crystal	system	theory	remark	result
interstitial N2 molecule in a-InGaZnO of composition In:Ga:Zn = 4:2:3	mean over sites beside voids	HISS + transition-state theory with r2SCAN prefactors	a learned potential made the glass; not checked against measurements; a lower hop is often missed; one hop doesn't show how mobile it is	common logarithm of the N2 jump rate over the lowest barrier, per second, 100 °C, charge state 0 -14.4; common logarithm of the N2 jump rate over the lowest barrier, per second, 250 °C, charge state 0 -6.7; common logarithm of the N2 jump rate over the lowest barrier, per second, 400 °C, charge state 0 -2.4
interstitial H in amorphous In-Ga-Sn-Zn oxide (In:Ga:Sn:Zn = 2:1:1:2)	mean over sites	r2SCAN + transition-state theory	a learned potential made the glass; not checked against measurements	log10(rate/s⁻¹) at T = 100 °C, Grotthuss-type proton hop from O to O with the lowest barrier, charge +1 4.7; log10(rate/s⁻¹) at T = 250 °C, Grotthuss-type proton hop from O to O with the lowest barrier, charge +1 7.1; log10(rate/s⁻¹) at T = 400 °C, Grotthuss-type proton hop from O to O with the lowest barrier, charge +1 8.5
an O vacancy holding one H in amorphous InGaZnO4	mean over sites	DD-PBE0 + transition-state theory with r2SCAN prefactors	a learned potential made the glass; not checked against measurements; in r2SCAN it would probably ionise first at some sites	log10 of the jump rate in Hz at 100 °C, lowest-barrier H hop between metal neighbours, charge state +1 -11.6; log10 of the jump rate in Hz at 250 °C, lowest-barrier H hop between metal neighbours, charge state +1 -4.5; log10 of the jump rate in Hz at 400 °C, lowest-barrier H hop between metal neighbours, charge state +1 -0.5
interstitial Cl in amorphous Ga-Zn-O with an Ga/Zn atomic ratio of 5/1	mean over sites	DD-PBE0 + transition-state theory with r2SCAN prefactors	a learned potential made the glass; not checked against measurements; a lower hop is often missed; one hop doesn't show how mobile it is	log₁₀(k/s⁻¹) for the lowest-barrier Cl hop to another site, q = -1, 100 °C -3.8; log₁₀(k/s⁻¹) for the lowest-barrier Cl hop to another site, q = -1, 250 °C 1.1; log₁₀(k/s⁻¹) for the lowest-barrier Cl hop to another site, q = -1, 400 °C 3.8